{"formula": "tetragonal Hf2TiO6", "sg": "No. 136", "case": "Sb dopant on a Ti site, substituted fraction x = 1/4", "xc": "rev-vdW-DF2", "remark": "doubtful: it includes the strain energy of another functional's geometry", "substitution energy [eV]": 6.14}
{"formula": "HfPtGa6", "sg": "R-3m", "case": "neutral Pt vacancy, 32-atom cell, from the pure elements", "xc": "r²SCAN-L", "remark": "doubtful: it includes the strain energy of another functional's geometry", "formation energy [eV]": 1.80}
{"formula": "orthorhombic CaZnIn4(110) slab", "sg": "No. 63", "case": "4.3 Å thick film", "xc": "DFT (LDA)", "work function [eV]": 3.82}
{"formula": "orthorhombic PdAu4In2", "sg": "No. 65", "case": "Ag dopant on an In site, substituted fraction x = 1/8", "xc": "DFT-PBEsol", "substitution energy [eV]": 0.59}
{"formula": "tetragonal BaIr2As2(100) slab", "sg": "No. 139", "case": "6.1 Å thick film", "xc": "DFT (LDA)", "work function [eV]": 4.16}
{"formula": "orthorhombic SrCaCuN", "sg": "No. 63", "xc": "DFT-r2SCAN", "volume [Å³/atom]": 21.4}
{"formula": "orthorhombic PbCd3Se2Te2(010) slab", "sg": "No. 38", "case": "15.1 Å thick film", "xc": "DFT-HSE06", "calculated band gap [eV]": 2.05}
{"formula": "monoclinic RhAgTe4(100) slab", "sg": "No. 10", "case": "15.4 Å thick film", "xc": "DFT-HSE06", "calculated band gap [eV]": 0.00}
{"formula": "La2Ir4InGa3", "sg": "P-4m2", "xc": "DFT-r2SCAN", "density of states within about 0.4 eV of the Fermi level [states/eV per atom]": 0.449}
{"formula": "tetragonal Ag2PdCd", "sg": "No. 123", "xc": "DFT-r2SCAN", "remark": "doubtful: the cell and its end members may not have kept one structure", "energy of mixing from Ag3Cd and Pd3Cd in the Pm-3m structure [meV/atom]": -81.82}
{"formula": "cubic Ag3ZnIn8(111) slab", "sg": "No. 221", "case": "7.5 Å thick film", "xc": "DFT-r2SCAN", "surface energy [J/m2]": 0.58}
{"formula": "D011 nickel trialuminide", "xc": "DFT-r2SCAN", "density of states within about 0.4 eV of the Fermi level [states/eV per atom]": 0.268}